| Compound | Space group | Case | Functional | a-axis lattice constant [Å] | d$_{avg}$ (doped site to nearest atom) [Å] | Relative change in mean atomic volume [%] |
|---|---|---|---|---|---|---|
| cubic Fr$_2$ThAt$_6$ | Fm$\bar{3}$m | Cl-on-At substitution, substituted fraction x = 1/24 | r2SCAN | 12.47 | 2.635 | -0.812 |